Calculated properties

Ir(hfac)(CO)2/HCOOH thermal ALD process for Ir on Ir(211), doses: 10 Pa for 2 s then 100 Pa for 10 s, with 5 s purges, hfac: hexafluoroacetylacetonate / a mean-field microkinetic model on rev-vdW-DF2 (worse than guessing on published processes) (remark: this model missed its lab check; every site acts as a step edge in the model; the precursor already loosens a ligand as it lands; the model has no sink for the precursor's carbon, so any that stays limits growth; no growth of Ir, with solid C favoured; that may be false, as this functional puts deposition too far uphill; not yet steady) / net Ir deposition per ALD cycle at 100 °C 0.00 atoms/nm²